Calculated properties

PBEsol gives a neutral scandium vacancy defect (VSc) (next to 8 Pd and 6 Sc) in Sc₄IrPd₃ (P4/mmm, tetragonal) (supercell size: 32 atoms) a mean density of states in a window of roughly ±0.4 eV centred on E_F of 0.622 states/eV per atom.
r2SCAN predicts that aluminum incorporated on the boron sublattice (Al_B) (4-fold site) in VB₃ (C2/m, monoclinic) (substituted fraction x = 1/18) has a mean density of states in a window of roughly ±0.4 eV centred on E_F of 0.205 states/eV per atom.
HSE06 gives β1-Cu₃Al (Fm3̄m, cubic) a mean density of states in a window of roughly ±0.4 eV centred on E_F of 0.226 states/eV per atom.
PBEsol predicts that TaW₂CrN₄ (P1, triclinic) has a mean density of states in a window of roughly ±0.4 eV centred on E_F of 0.412 states/eV per atom and a largest on-site spin moment of 1.823 μB.
HSE06 gives Ir substituting for Al in L12 TiAl3 (Pm-3m) (1 in 24) a mean density of states in a window of roughly ±0.4 eV centred on E_F of 0.347 states/eV per atom.
PBEsol predicts that antimony incorporated on the tin sublattice (SbSn) (4-fold site) in Ba₂Ag₄Sn₃Bi (P4̄m2, tetragonal) (substituted fraction x = 1/12) has a mean density of states in a window of roughly ±0.4 eV centred on E_F of 0.446 states/eV per atom.
EV93 predicts that Ga substituting for Fe (site 3 of 5) in Fe5Co3Pt8 (Pm) (1 in 10) has a mean density of states in a window of roughly ±0.4 eV centred on E_F of 0.744 states/eV per atom, a DOS spin polarization near E_F of -55.70 %, a M_tot per cell of 45.34 μB and a largest on-site spin moment of 3.149 μB.
r2SCAN predicts that TiVMoCo (P4mm, tetragonal) has a mean density of states in a window of roughly ±0.4 eV centred on E_F of 0.922 states/eV per atom.
r2SCAN+D3(BJ)-ATM gives tin incorporated on the indium sublattice (SnIn) in Sr₂Pt₄Zn₃In (P4̄m2, tetragonal) (substituted fraction x = 1/4) a mean density of states in a window of roughly ±0.4 eV centred on E_F of 0.340 states/eV per atom.
MS1 predicts that CaZnSn (P63mc) has a mean density of states in a window of roughly ±0.4 eV centred on E_F of 0.120 states/eV per atom.
BEEF-vdW predicts that a neutral Si-on-Co antisite (site 2 of 2) in RuCo3Si8 (Fmmm) (24-atom cell) has a mean density of states in a window of roughly ±0.4 eV centred on E_F of 0.319 states/eV per atom.
MVS gives LaY₃Te₄ (Cmmm, orthorhombic) a mean density of states in a window of roughly ±0.4 eV centred on E_F of 0.591 states/eV per atom.
r2SCAN predicts that Hf substituting for Zr (14-fold site) in ZrCoSi2 (Immm) (1 in 8) has a mean density of states in a window of roughly ±0.4 eV centred on E_F of 0.342 states/eV per atom.
LAK predicts that arsenic incorporated on the aluminum sublattice (AsAl) in B8 aluminum phosphide (substituted fraction x = 1/18) has a mean density of states in a window of roughly ±0.4 eV centred on E_F of 0.115 states/eV per atom.
LDA gives a neutral molybdenum antisite on the vanadium site (Mo_V) (next to 2 S and 4 Se) in MoVS₃Se (Pmm2, orthorhombic) (supercell size: 24 atoms) a mean density of states in a window of roughly ±0.4 eV centred on E_F of 0.494 states/eV per atom.
r2SCAN+rVV10 predicts that a neutral nickel vacancy defect (VNi) (9-fold site) in YNi₄Ga₆ (P6̄m2, hexagonal) (supercell size: 33 atoms) has a mean density of states in a window of roughly ±0.4 eV centred on E_F of 0.359 states/eV per atom.
optB88-vdW gives Ca₂Cu₃Ga₂ (C2/m, monoclinic) a mean density of states in a window of roughly ±0.4 eV centred on E_F of 0.465 states/eV per atom.
LDA predicts that rhodium incorporated on the cobalt sublattice (RhCo) in ZrIrCo₄ (F4̄3m, cubic) (substituted fraction x = 1/16) has a mean density of states in a window of roughly ±0.4 eV centred on E_F of 1.379 states/eV per atom, a DOS spin polarization near E_F of -48.70 %, a M_tot per cell of 21.71 μB and a largest on-site spin moment of 1.378 μB.
HSE06 predicts that LaRu₂AlO₆ (Pmn2₁, orthorhombic) has a mean density of states in a window of roughly ±0.4 eV centred on E_F of 0.270 states/eV per atom.
HISS predicts that BaAgAlGe₂ (I4̄m2, tetragonal) has a mean density of states in a window of roughly ±0.4 eV centred on E_F of 0.208 states/eV per atom.
PBEsol gives Li substituting for Cu in Y2CuTe (P21/m) (1 in 8) a mean density of states in a window of roughly ±0.4 eV centred on E_F of 0.736 states/eV per atom.
LDA predicts that platinum incorporated on the aluminum sublattice (PtAl) (next to 6 Al and 8 Ru) in Ru₂Al₃ (I4/mmm, tetragonal) (dopant: Pt, 16.7%) has a mean density of states in a window of roughly ±0.4 eV centred on E_F of 0.419 states/eV per atom.
HSE06 predicts that La₂NiCuSi₄ (Amm2, orthorhombic) has a mean density of states in a window of roughly ±0.4 eV centred on E_F of 0.237 states/eV per atom.
HSE06+D3(BJ) gives bromine incorporated on the sulfur sublattice (BrS) (site 7 of 8) in HfNbSn₂S₈ (P3m1, trigonal) (substituted fraction x = 1/24) (remark: doubtful: the cells may differ in a second way, such as a distortion that only some of them made, so their differences needn't come from the stated change) a mean density of states in a window of roughly ±0.4 eV centred on E_F of 0.227 states/eV per atom.